First-principles data

ZnRu$_2$Ti$_3$ [P4/mmm] / PBEsol / formation energy: -0.57 eV/atom
Ga$_7$As$_6$P [I$\bar{4}$m2] / PBEsol / bulk modulus: 71 GPa
RbCsAs$_2$F$_8$ [C2] / LDA / energy of mixing from CsAsF4 and RbAsF4 in the C2 structure: 0.007 meV/atom
Ga$_3$La$_2$Ca [P4/mmm], -1.2% uniaxial strain along [001] / PBEsol / density of states within about 0.2 eV of the Fermi level: 0.810 states/eV per atom / energy relative to the unstrained cell: 0.258 meV/atom / uniaxial stress, positive in tension: -0.342 GPa
Zr2CdN [Cmcm] / AM05 (remark: doubtful: it includes the strain energy of another functional's geometry) / formation energy: -1.06 eV/atom
AlGa$_2$BP$_4$ [P$\bar{4}$2m], on the lattice of Ga2AlBAs4 / HSE06 (remark: without LO-TO splitting) / highest zone-center phonon: 507 cm-1
NaHS [P21/m], on the lattice of NaHSe / PET-OMat-S (machine-learned potential) (remark: without LO-TO splitting) / highest zone-center phonon: 2570 cm-1
MgCd2Zn2Se5 [Imm2] / optB88-vdW / calculated band gap: 1.02 eV